Sr2LaTaO6 [P2_1/c, monoclinic]
functional: r2SCAN
elastic modulus c44: 62.2 GPa
elastic modulus c55: 52.6 GPa
elastic modulus c66: 68.8 GPa
elastic modulus c15: -3.0 GPa
elastic modulus c25: 15.0 GPa
elastic modulus c35: -15.3 GPa

PtAuF6 [C2/c]
functional: r2SCAN
Pt local moment: 0.03 μ_B
Au local moment: 0.56 μ_B

Y3Mg3NiPt2 [P-62m, hexagonal]
functional: r2SCAN
average volume per atom: 20.8 Å³/atom

ordered Mg2.5Zn0.5Pd2 [P4/mmm, tetragonal]
functional: r2SCAN
unscreened Drude plasma energy: 6.52 eV
lowest of the three principal unscreened plasma energies: 5.81 eV
energy of the lowest plasmon mode: 7.52 eV
quasi-static Q_LSPR (−ε1/ε2) at 633 nm: 1.3
solar absorptance of an opaque sample: 22 %
visible light transmittance of a 10 nm film: 33 %

Y2Ni3Sn5 [Cmc2_1, orthorhombic]
functional: r2SCAN
4d orbital population per Y atom (occupied states): 2.3
yttrium 4d band centre (filled states only, Fermi level at zero): -3.01 eV
3d orbital population per Ni atom (occupied states): 8.9
nickel 3d band centre (filled states only, Fermi level at zero): -2.35 eV
5s orbital population per Sn atom (occupied states): 1.4
tin 5s band centre (filled states only, Fermi level at zero): -8.09 eV

Pd2AuIn [P4/mmm]
functional: r2SCAN
modulus of elasticity in shear: 56.2 GPa
Young's modulus E: 150 GPa
Poisson's ratio ν: 0.34
density ρ: 13.1 g/cm3
hydrostatic bulk modulus: 154 GPa
universal elastic anisotropy index: 0.46

LaAu5Zn [I-4m2, tetragonal]
functional: r2SCAN
3d orbital population per Zn atom (occupied states): 10
zinc 3d band centre (filled states only, Fermi level at zero): -7.45 eV

PuRhHg [Cmcm, orthorhombic]
functional: r2SCAN
ρλ product along the least favorable axis: 37.4 ×10⁻¹⁶ Ω m²

KNaZnH4 [P2_1/m, monoclinic]
functional: r2SCAN
average atomic basin volume of potassium from Bader analysis: 21.9 Å3
average atomic basin volume of sodium from Bader analysis: 9.7 Å3
average atomic basin volume of zinc from Bader analysis: 16.7 Å3
average atomic basin volume of hydrogen from Bader analysis: 13.0 Å3

Li3PoO3(OH) [P2_1/m, monoclinic]
functional: r2SCAN shifted to the HSE06 gap+SOC
refractive index in the long-wavelength limit: 1.88
high-frequency dielectric constant: 3.54
refractive index at 589 nm: 1.93
Δn(λ → ∞): 0.084
birefringence at a wavelength of 589 nm: 0.097
Abbe number: 25

Mg4NiRh3 [R-3m, rhombohedral]
functional: r2SCAN
real permittivity ε′ at 633 nm: -7.6
Im(ε) at 633 nm: 16

SrTe2O6 [P312, trigonal]
functional: r2SCAN shifted to the HSE06 gap
photon energy hν at the 1 per micron onset of direct absorption: 3.76 eV
calculated optical absorption onset relative to Eg: 0.49 eV
photon energy hν at the 10 per micron onset of direct absorption: 3.81 eV
linear absorption coefficient (direct transitions, 589 nm): 0.00 per μm
ideal solar cell efficiency for a 0.5 μm thick absorber with direct absorption only: 0.3 %

La2ScHfAs4 [P2/m, monoclinic]
functional: r2SCAN
average volume per atom: 24.4 Å³/atom

K3CaNp2O9 [P-3m1]
functional: r2SCAN
average volume per atom: 15.6 Å³/atom

Ba4GeAs4 [P4_2/nmc, tetragonal]
functional: HSE06
calculated minimum direct band gap: 0.82 eV
calculated band gap in the presence of spin-orbit coupling: 0.74 eV

AgIn4AlSe8 [P-42m]
functional: r2SCAN+rVV10 shifted to the HSE06 gap
calculated optical absorption onset relative to Eg: 0.17 eV
photon energy hν at the 10 per micron onset of direct absorption: 2.95 eV
linear absorption coefficient (direct transitions, 589 nm): 4.1 per μm
ideal solar cell efficiency for a 0.5 μm thick absorber with direct absorption only: 26.2 %